DFT results

PBEsol predicts that Ge:ZrO₂ in the antipolar Pbca phase, 6.25 cation% Ge (polar-phase (111) in-plane lattice, ε∥ = 0%, this phase in its lowest-energy epitaxial orientation, single quasirandom Zr₃₀Ge₂O₆₄ supercell) (remark: not checked against measurements) has a smallest pseudocubic lattice constant of 5.018 Å, an intermediate pseudocubic lattice parameter of 5.067 Å and a pseudocubic long-axis length of 5.246 Å.

HSE06 gives monoclinic (P21/c) Hf0.75Zr0.25O2 with uncompensated vacancies on 6.25% of the O sites (stress-free, one quasi-random Hf24Zr8O60 cell) (remark: not checked against measurements) a smallest pseudocubic lattice constant of 5.116 Å, an intermediate pseudocubic lattice parameter of 5.184 Å and a pseudocubic long-axis length of 5.275 Å.

LDA gives monoclinic (P21/c) Hf0.5Zr0.5O2 with Ga on 3.12% of the cation sites, Sc on 3.12% of the cation sites and compensating vacancies on 1.56% of the O sites (stress-free, one quasi-random Hf15Zr15GaScO63 cell) (remark: not checked against measurements) a smallest pseudocubic lattice constant of 5.071 Å, an intermediate pseudocubic lattice parameter of 5.145 Å and a pseudocubic long-axis length of 5.220 Å.

r2SCAN+rVV10 gives boron-doped tetragonal Hf₀.₅Zr₀.₅O₂ (space group P42/nmc) with B on 6.25% of its cation sites and compensating vacancies on 1.56% of its O sites (zero pressure, one Hf₁₅Zr₁₅B₂O₆₃ SQS) (remark: not checked against measurements; the tetragonal cell is distorted, and is tetragonal only on average) a smallest pseudocubic lattice constant of 5.076 Å, an intermediate pseudocubic lattice parameter of 5.077 Å and a pseudocubic long-axis length of 5.158 Å.

HSE06 predicts that m-HfO₂ (P21/c) with Ce on 6.25% of cation sites, arranged so the dopants fill neighbouring cation planes in turn, the planes normal to the polar phase's b axis (no external stress, supercell composition Hf₃₀Ce₂O₆₄) (remark: not checked against measurements) has a smallest pseudocubic lattice constant of 5.156 Å, an intermediate pseudocubic lattice parameter of 5.192 Å and a pseudocubic long-axis length of 5.327 Å.

HSE06 predicts that monoclinic (P21/c) HfO2 with Ce on 12.5% of the cation sites, with the dopants filling adjacent cation planes in turn, normal to the polar phase's c axis (stress-free, Hf28Ce4O64 cell) (remark: not checked against measurements) has a smallest pseudocubic lattice constant of 5.180 Å, an intermediate pseudocubic lattice parameter of 5.213 Å and a pseudocubic long-axis length of 5.359 Å.

LDA predicts that tetragonal (P42/nmc) Hf₀.₅Zr₀.₅O₂ co-doped with Al on 6.25% and Ge on 3.12% of the cation sites, with compensating vacancies on 1.56% of the O sites (zero pressure, one Zr₁₅Hf₁₄Al₂GeO₆₃ SQS) (remark: not checked against measurements; the tetragonal cell is distorted, and is tetragonal only on average) has a smallest pseudocubic lattice constant of 5.002 Å, an intermediate pseudocubic lattice parameter of 5.017 Å and a pseudocubic long-axis length of 5.125 Å.

r2SCAN gives antipolar orthorhombic (Pbca) ZrO2 with Ti on 3.12% of the cation sites (stress-free, one quasi-random Zr31TiO64 cell) (remark: not checked against measurements) a smallest pseudocubic lattice constant of 5.034 Å, an intermediate pseudocubic lattice parameter of 5.090 Å and a pseudocubic long-axis length of 5.261 Å.

r2SCAN+rVV10 gives Sb-substituted m-phase Hf₀.₅Zr₀.₅O₂ (P21/c) with a Sb cation fraction of 12.5% and a compensating O-vacancy fraction of 3.12% (zero pressure, one Hf₁₄Zr₁₄Sb₄O₆₂ SQS) (remark: not checked against measurements) a smallest pseudocubic lattice constant of 5.160 Å, an intermediate pseudocubic lattice parameter of 5.173 Å and a pseudocubic long-axis length of 5.382 Å.

r2SCAN+rVV10 gives monoclinic (P21/c) Hf0.5Zr0.5O2 with Ti on 6.25% of the cation sites (clamped to the polar phase's (001) plane at +1% biaxial strain, in its own lowest orientation, one quasi-random Hf15Zr15Ti2O64 cell) (remark: not checked against measurements) a smallest pseudocubic lattice constant of 5.069 Å, an intermediate pseudocubic lattice parameter of 5.204 Å and a pseudocubic long-axis length of 5.295 Å.

LDA gives gallium-doped tetragonal HfO₂ (space group P42/nmc) with Ga on 18.8% of its cation sites and compensating vacancies on 4.69% of its O sites (zero pressure, one Hf₂₆Ga₆O₆₁ SQS) (remark: not checked against measurements; the tetragonal cell is distorted, and is tetragonal only on average) a smallest pseudocubic lattice constant of 4.990 Å, an intermediate pseudocubic lattice parameter of 5.015 Å and a pseudocubic long-axis length of 5.087 Å.

LDA predicts that tetragonal (P42/nmc) Hf0.5Zr0.5O2 with Er on 6.25% of the cation sites and compensating vacancies on 1.56% of the O sites (clamped to the polar phase's (001) plane at 0% biaxial strain, in its own lowest orientation, one quasi-random Hf15Zr15Er2O63 cell) (remark: not checked against measurements; the tetragonal cell is distorted, and is tetragonal only on average) has a smallest pseudocubic lattice constant of 5.011 Å, an intermediate pseudocubic lattice parameter of 5.040 Å and a pseudocubic long-axis length of 5.206 Å.